Simulation summary

Within DFT-LDA, the orthorhombic AuScY2(010) surface (Imm2) (10.2 Å thick layer) is found to have a work function of 3.48 eV.